Simulation summary

Ti$_3$ZrN$_2$S$_2$ (P3m1) was studied in DFT-PBEsol, where its wavenumber of the lowest-lying optical phonon at the Brillouin zone centre (negative if imaginary) equals 130.6 cm-1, its phonon-limited in-plane resistivity ρ$_{ab}$ at 300 K equals 16.35 μΩ-cm, its c-axis electron-phonon resistivity at 300 K equals 32.51 μΩ-cm, its total EPC strength λ equals 0.406 and its electron MFP at 300 K equals 6.278 nm.

Z phase (CrTaN) was studied in DFT-PBEsol, where its K$_0$ equals 324 GPa.

Within SCAN+rVV10, Sr2SH2 (P-3m1) (on the lattice of Ba2SH2) is found to have a theoretical min. direct gap of 3.461 eV.

Within DFT-HSE06, A15 V3Pd (Pm-3n) is found to have a density of states within about 0.2 eV of the Fermi energy of 1.131 states/eV per atom.